Task: estimate the r²SCAN result for melt-quenched amorphous Zr66.7Co16.6Fe16.6 (remark: a learned potential made the glass).
Answer: density 7.00 g/cm³

Q: What does r²SCAN give for melt-quenched amorphous Al90La10 (remark: a learned potential made the glass; not converged)?
A: The Seebeck coefficient at room temperature is 0.5 uV/K.

Task: estimate the r²SCAN result for melt-quenched amorphous Fe76Y10Co8B6 (remark: a learned potential made the glass).
Answer: density 7.09 g/cm³

Task: estimate the r²SCAN+rVV10 result for glassy 58.2SiO2-22.7Na2O-19.1Al2O3 (mol%) (remark: a learned potential made the glass).
Answer: average BEC of Al 2.54 e, average BEC of Na 1.09 e, average BEC of O -1.62 e and average BEC of Si 2.97 e

Q: What does r²SCAN+rVV10 give for glassy 86.4HfO2-8Sc2O3-5.7Ta2O5 (mol%) (remark: a learned potential made the glass)?
A: The isochoric specific heat capacity from harmonic phonons at 500 K is 0.346 J/g·K and the isochoric specific heat capacity from harmonic phonons at 600 K is 0.357 J/g·K.

Q: What does r²SCAN give for electrons trapped by the film itself in amorphous Ga2O3 (mean over sites) (remark: the same calculation in HSE06 failed its lab check; a learned potential made the glass)?
A: The transition level (0/2−) above Ev is 3.34 eV.

Task: estimate the r²SCAN+rVV10 result for glassy Sb39Ge22Se39 (remark: a learned potential made the glass).
Answer: isochoric specific heat capacity from harmonic phonons at 500 K 0.261 J/g·K and isochoric specific heat capacity from harmonic phonons at 600 K 0.262 J/g·K

Task: estimate the r²SCAN+rVV10 result for amorphous Si83Sr17 oxynitride with 67% N (remark: a learned potential made the glass).
Answer: ion-clamped dielectric constant 3.44 and ε_static 8.95

Task: estimate the r²SCAN+rVV10 result for glassy 75ZnO-25Ga2O3 (mol%) (remark: a learned potential made the glass; this method failed its lab check; its conductivities tend to be low).
Answer: κAF(600 K) 0.861 W/m-K

Q: What does r²SCAN+rVV10 give for glassy Ge8As7Se78S7 (remark: a learned potential made the glass)?
A: The density is 4.095 g/cm³, the Young modulus is 13.055 GPa, the mean coordination number is 2.237, the average bond distance is 2.362 Å and the formation energy relative to the pure elements is -0.003 eV atom⁻¹.

Task: estimate the r²SCAN result for glassy 55.4ZnO-20.5In2O3-24.1ZrO2 (mol%) (remark: a learned potential made the glass).
Answer: static k value 16.768

Q: What does r²SCAN+rVV10 give for amorphous Ge50S50 (remark: a learned potential made the glass)?
A: The density is 3.679 g/cm³, the Young modulus is 35.217 GPa, the mean coordination number is 2.960, the average bond distance is 2.372 Å and the formation energy relative to the pure elements is -0.165 eV atom⁻¹.

Task: estimate the r²SCAN result for glassy 33.3In2O3-33.3SnO2-25.3ZnO-8WO3 (mol%) (remark: a learned potential made the glass).
Answer: static k value 16.769

Task: estimate the r²SCAN+rVV10 result for glassy Ge49Te33Se18 (remark: a learned potential made the glass).
Answer: density 5.272 g/cm³, Young modulus 29.563 GPa, mean coordination number 3.012, average bond distance 2.634 Å and formation energy relative to the pure elements 0.002 eV atom⁻¹

Q: What does r²SCAN+rVV10 give for glassy Ge41Si25Se29S5 (remark: a learned potential made the glass)?
A: The isochoric specific heat capacity from harmonic phonons at 500 K is 0.391 J/g·K and the isochoric specific heat capacity from harmonic phonons at 600 K is 0.396 J/g·K.

Q: What does r²SCAN give for amorphous Al48Si39Y13 oxide (remark: a learned potential made the glass)?
A: The calculated band gap including tail states is 4.576 eV.

Task: estimate the r²SCAN with HSE06's shift result for amorphous In53Al25Sn22 oxide (remark: a learned potential made the glass).
Answer: n at 633 nm 2.000

Task: estimate the r²SCAN+rVV10 result for glassy 88.9SnO2-11.1Ga2O3 (mol%) (remark: a learned potential made the glass; this method failed its lab check; its conductivities tend to be low).
Answer: κAF(600 K) 0.981 W/m-K

Task: estimate the HSE result for a niobium-for-silicon substitution (Nb_Si) in glassy Si33.33O66.67 (remark: this method failed its lab check; a learned potential made the glass; HSE06 spreads holes too much in silica).
Answer: standard deviation over sites of the +1/0 transition level above the valence band edge 0.20 eV and standard deviation over sites of the 0/-1 transition level above the valence band edge 0.14 eV

Q: What does r²SCAN+rVV10 give for glassy 82ZnO-9.3In2O3-8.7SnO2 (mol%) (remark: a learned potential made the glass)?
A: The average BEC of In is 3.15 e, the average BEC of O is -2.09 e, the average BEC of Sn is 3.85 e and the average BEC of Zn is 2.12 e.

Task: estimate the r²SCAN+rVV10 result for glassy 62SnO2-38ZnO (mol%) (remark: a learned potential made the glass).
Answer: isochoric specific heat capacity from harmonic phonons at 100 K 0.177 J/g·K, isochoric specific heat capacity from harmonic phonons at 150 K 0.259 J/g·K, isochoric specific heat capacity from harmonic phonons at 200 K 0.323 J/g·K, isochoric specific heat capacity from harmonic phonons at 250 K 0.370 J/g·K, isochoric specific heat capacity from harmonic phonons at room temperature 0.404 J/g·K and isochoric specific heat capacity from harmonic phonons at 400 K 0.448 J/g·K

Task: estimate the r²SCAN+rVV10 result for glassy B55C28N17 (density 2.530 g/cm³) (remark: a learned potential made the glass).
Answer: isochoric specific heat capacity from harmonic phonons at 100 K 0.131 J/g·K, isochoric specific heat capacity from harmonic phonons at 150 K 0.309 J/g·K, isochoric specific heat capacity from harmonic phonons at 200 K 0.515 J/g·K, isochoric specific heat capacity from harmonic phonons at 250 K 0.721 J/g·K, isochoric specific heat capacity from harmonic phonons at room temperature 0.912 J/g·K and isochoric specific heat capacity from harmonic phonons at 400 K 1.22 J/g·K

Task: estimate the HSE result for holes trapped by the film itself in glassy Sn33.33O66.67 (remark: this method failed its lab check; a learned potential made the glass).
Answer: standard deviation over sites of the +2/+1 transition level above the valence band edge 0.32 eV, standard deviation over sites of the +1/0 transition level above the valence band edge 0.16 eV and standard deviation over sites of the +2/0 transition level above the valence band edge 0.17 eV

Q: What does r²SCAN give for glassy Al0.75Mg0.25O1.179N0.131 (remark: a learned potential made the glass)?
A: The static k value is 9.515.

Task: estimate the r²SCAN+rVV10 result for glassy Sb34In11Te55 (remark: a learned potential made the glass).
Answer: density 5.90 g/cm³

Q: What does r²SCAN+rVV10 give for amorphous Ge33As9Te58 (remark: a learned potential made the glass; this method failed its lab check; its conductivities tend to be low)?
A: The κAF(100 K) is 0.135 W/m-K, the κAF(150 K) is 0.140 W/m-K, the κAF(200 K) is 0.142 W/m-K, the κAF(250 K) is 0.143 W/m-K, the κAF(400 K) is 0.144 W/m-K and the κAF(500 K) is 0.145 W/m-K.

Task: estimate the r²SCAN+rVV10 result for glassy 62Al2O3-38La2O3 (mol%) (remark: a learned potential made the glass).
Answer: isochoric specific heat capacity from harmonic phonons at 100 K 0.193 J/g·K, isochoric specific heat capacity from harmonic phonons at 150 K 0.291 J/g·K, isochoric specific heat capacity from harmonic phonons at 200 K 0.370 J/g·K, isochoric specific heat capacity from harmonic phonons at 250 K 0.432 J/g·K, isochoric specific heat capacity from harmonic phonons at room temperature 0.479 J/g·K and isochoric specific heat capacity from harmonic phonons at 400 K 0.543 J/g·K

Q: What does r²SCAN with HSE06's shift give for glassy Sb43Ge14Se26Te17 (remark: a learned potential made the glass; this method failed a lab check: Tauc gap, between like materials)?
A: The calculated Tauc-plot optical bandgap is 0.522 eV.

Task: estimate the r²SCAN result for glassy Ge48Se52 (remark: a learned potential made the glass).
Answer: static k value 19.137

Q: What does r²SCAN with HSE06's shift give for glassy 27.4La2O3-48.4ZrO2-24.2HfO2 (mol%) (remark: a learned potential made the glass)?
A: The calculated Tauc-plot optical bandgap is 5.189 eV and the n at 633 nm is 2.096.

Task: estimate the r²SCAN+rVV10 result for amorphous Ag25Ge9Te66 (remark: a learned potential made the glass; its conductivities tend to be high).
Answer: Cahill–Pohl κ_min at room temperature 0.30 W/m-K, Cahill-Pohl minimum thermal conductivity at high temperature 0.31 W/m-K, longitudinal speed of sound 2.62 km/s and transverse elastic wave velocity 1.35 km/s

Task: estimate the HSE result for a selenium-for-oxygen substitution (Se_O) in glassy Al25Hf12.5O62.5 (mean of the individual site values) (remark: this method failed its lab check; a learned potential made the glass).
Answer: Anderson effective correlation energy U for the +1 charge state -0.33 eV